| Crystal | Space group | Functional | Remark | Lowest ω$_{opt}$(Γ) (< 0 if imaginary) [cm-1] |
|---|---|---|---|---|
| KAlSe$_2$ | #140 | optPBE-vdW | - | 78.87 |
| ordered Cs$_2$NaSb$_{0.5}$P$_{0.5}$ | #187 | DFT (PBEsol) | - | 36.11 |
| ZnBi$_2$S$_4$ | #164 | PET-OMat-S+D3(BJ) (machine-learned potential) | - | -28.55 |
| Cu$_2$AuSn | #123 | PET-OMat-S (machine-learned potential) | - | 38.88 |
| PdCoSn$_6$ | #148 | DFT (PBEsol) | - | 14.94 |
| Cr2AgN | Pmmn | DFT (PBEsol) | not the ground state | 87.03 |
| Fe6AlSnC2 | Fm-3m | MACE-MPA-0 (machine-learned potential) | - | 81.09 |
| MnRb2H4 | I4/mmm | DFT (PBEsol) | not the ground state | 73.13 |
| ordered HfSb$_{0.5}$As$_{0.25}$P$_{0.25}$ | #164 | DFT (PBEsol) | - | 76.70 |
| RhTi$_4$Al$_5$ | #123 | HISS | - | 83.62 |
| Hf$_8$SiC$_3$ | #166 | SevenNet-l3i5 (machine-learned potential) | - | 78.99 |
| LaZrN2 | R-3m | DFT (PBEsol) | - | 125.2 |